Calculated properties

| compound | symmetry | theory | remark | result |
|---|---|---|---|---|
| BaCuZn2F8 | P-1 | r2SCAN | - | C44 23.2 GPa; C55 21.9 GPa; C66 23.5 GPa; C14 -3.2 GPa; C15 -9.3 GPa; C16 -1.9 GPa |
| tetragonal Sc5Mg2Rh2Au | P4/mbm, no. 127 | r2SCAN | - | E_form -0.59 eV atom⁻¹ |
| orthorhombic MgAu2In | Pmmn, no. 59 | r2SCAN | - | CIE 1976 lightness 92; a* -1; b* value 1; C*_ab 1 |
| tetragonal Sc5Ru3 | P4/mmm, no. 123 | r2SCAN | - | E_form -0.54 eV atom⁻¹ |
| Li3ErY2Te6 | C2/m | r2SCAN+rVV10 shifted to the HSE06 gap | 4f levels left out | theoretical E_onset − E_g 1.23 eV; photon energy hν at the 10 per micron onset of direct absorption 2.93 eV; α_dir(589 nm) 0.00 per μm; photovoltaic efficiency limit of a 0.5 μm film from direct optical transitions 3.5 % |
| orthorhombic ThIn | Pbcm, no. 57 | r2SCAN | - | n(Th 6d) per atom summed over filled states 2.9; normalized first moment of the occupied Th 6d projected density of states about E_F -1.57 eV; n(Th 5f) per atom summed over filled states 0.3; normalized first moment of the occupied Th 5f projected density of states about E_F -0.98 eV; n(In 5s) per atom summed over filled states 1.1; normalized first moment of the occupied In 5s projected density of states about E_F -5.38 eV |
| cubic ScPtCuSn | F-43m, no. 216 | r2SCAN | - | mean Bader basin volume V_Bader of Sc 10.4 Å^3; mean Bader basin volume V_Bader of Pt 23.7 Å^3; mean Bader basin volume V_Bader of Cu 14.8 Å^3; mean Bader basin volume V_Bader of Sn 19.0 Å^3 |
| Sr2Au2Ge | C2/m | r2SCAN | - | (ρλ)_max (worst transport axis) 113 ×10⁻¹⁶ Ω m² |
| monoclinic Y4GeTe2Se | P2/m, no. 10 | r2SCAN+rVV10 | - | incompressibility 71 GPa |
| tetragonal CaAu2Ge2 | I4/mmm, no. 139 | r2SCAN | - | total DOS at the Fermi energy calculated with SOC 0.48 per eV per atom |
| tetragonal NaBaZr2F11 | I41/a, no. 88 | HSE06 | - | theoretical energy gap 8.25 eV |
| monoclinic Ba2As3O6Br | P21/m, no. 11 | r2SCAN | - | n(O 2p) per atom summed over filled states 5.0; occupied O 2p band center relative to the valence band maximum -2.94 eV; n(Br 4p) per atom summed over filled states 5.7; occupied Br 4p band center relative to the valence band maximum -1.55 eV |
| monoclinic Mg8Cu2Al4Si7 | Pm, no. 6 | r2SCAN | - | average net Bader charge per Mg atom 1.57 e; average net Bader charge per Cu atom -1.21 e; average net Bader charge per Al atom 1.50 e; average net Bader charge per Si atom -2.30 e |
| triclinic C6H18AsCl2NSi2 | P-1, no. 2 | r2SCAN+rVV10 | - | E_form -0.33 eV atom⁻¹ |
| tetragonal SrScSi | P4/nmm, no. 129 | r2SCAN | - | fractional change in magnetic moment per fractional change in volume 0.18; bulk modulus under hydrostatic loading 45.2 GPa |
| orthorhombic NiPdGe2 | Pmn21, no. 31 | r2SCAN | - | CIE 1976 lightness 80; a* 0.00; b* value 4; C*_ab 4 |
| monoclinic K2Cu(C2O4)2·4H2O | P21/c, no. 14 | r2SCAN+rVV10 | - | theoretical energy gap 1.90 eV |
| orthorhombic Na2AgRhF8 | Cmmm, no. 65 | r2SCAN | - | DOS effective mass m_d* of the conduction band 18 m_0; effective density of states in the conduction band at 300 K 2e+21 cm^-3; energy separation to the next conduction band of the same spin 0.68 eV; m_h* 5.2 m_0; hole DOS mass m_dh 6.8 m_0; effective density of states in the valence band at 300 K 4.5e+20 cm^-3 |
| trigonal Ac3MnRe2N8 | P-3m1, no. 164 | r2SCAN | - | plasma frequency ω_p 1.47 eV; root mean square (RMS) electron velocity on the Fermi surface 2.68 ×10⁵ m/s; ρλ 65.0 ×10⁻¹⁶ Ω m²; smallest intraband plasma frequency 1.40 eV; maximum Drude plasma frequency 1.61 eV; product of resistivity and electron mean free path along the most favourable axis 54.0 ×10⁻¹⁶ Ω m² |
| rhombohedral Na3Y3NpS8 | R-3m, no. 166 | HSE06 | - | theoretical minimum direct band gap 3.08 eV |
| quadruple perovskite YCu3Fe4O12 | Im-3 | r2SCAN+U | - | DOS effective mass m_d* of the conduction band 28 m_0; effective density of states in the conduction band at 300 K 3.8e+21 cm^-3; energy separation to the next conduction band of the same spin 0.00 eV; m_h* 2.3 m_0; hole DOS mass m_dh 4.7 m_0; effective density of states in the valence band at 300 K 2.6e+20 cm^-3 |
| trigonal La2WTe6O18 | P3c1, no. 158 | HSE06 | - | theoretical minimum direct band gap 3.84 eV; theoretical E_g^SOC 3.71 eV; theoretical SOC-corrected minimum direct gap 3.80 eV |
| VNi5In | P4/mmm | r2SCAN | - | C11 223 GPa; C12 137 GPa; C13 125 GPa; C33 234 GPa; C44 78.6 GPa; C66 117 GPa |
| trigonal Y2Mg3Au4 | P-3m1, no. 164 | r2SCAN | - | shear elastic modulus 19.4 GPa; Young's modulus E 53.7 GPa; Poisson ratio (ν) 0.38; density 9.12 g/cc; bulk modulus under hydrostatic loading 72.8 GPa; universal elastic anisotropy (A_U) 3.9 |
| orthorhombic Mn3NiP2 | Pmc21, no. 26 | r2SCAN | - | electric field gradient (EFG) V_zz at nickel nuclei 0.19 ×10²¹ V/m²; Ni-site field-gradient asymmetry parameter 0.35; magnitude of the Ni quadrupole coupling constant 0.728 MHz; highest zero-field quadrupole resonance frequency of the Ni nuclei 0.371 MHz |
| cubic Fr2KPuBr6 | Fm-3m, no. 225 | HSE06 | - | theoretical minimum direct band gap 3.61 eV |
| monoclinic K2CdPt2O6 | C2/m, no. 12 | r2SCAN | - | hole effective mass at 4° from the a axis 1.2 m_0; m_h* along b 2.4 m_0; effective hole mass along a direction tilted 4° from the normal to the a–b plane 10 m_0 |
| rhombohedral Cs2PuTa3O12 | R-3m, no. 166 | r2SCAN+U | - | n(Ta 5d) per atom summed over filled states 2.3; occupied Ta 5d band center relative to the valence band maximum -3.47 eV; n(O 2p) per atom summed over filled states 4.8; occupied O 2p band center relative to the valence band maximum -2.24 eV |
| tetragonal NiPtTeO6 | P42nm, no. 102 | r2SCAN+U | - | mean Bader basin volume V_Bader of Ni 8.3 Å^3; mean Bader basin volume V_Bader of Pt 12.4 Å^3; mean Bader basin volume V_Bader of Te 9.0 Å^3; mean Bader basin volume V_Bader of O 11.3 Å^3 |
| monoclinic CdIn2I2Br2 | C2/m, no. 12 | r2SCAN+rVV10 | - | electron effective mass 0.58 m_0 |
| trigonal Ra3In2UO9 | P-3m1, no. 164 | r2SCAN + SOC | - | hole-band spin splitting 0.00 meV; linear spin-splitting coefficient for holes 0.00 eV Å; spin-splitting energy ΔE (CB) 0.00 meV; k-linear conduction-band spin-splitting coefficient 0.00 eV Å |
| BaCaIn2Cl6 | R3 | r2SCAN+rVV10 shifted to the HSE06 gap | - | photon energy hν at the 1 per micron onset of direct absorption 4.18 eV; theoretical E_onset − E_g 0.16 eV; photon energy hν at the 10 per micron onset of direct absorption 4.27 eV; α_dir(589 nm) 0.00 per μm; photovoltaic efficiency limit of a 0.5 μm film from direct optical transitions 0.0 % |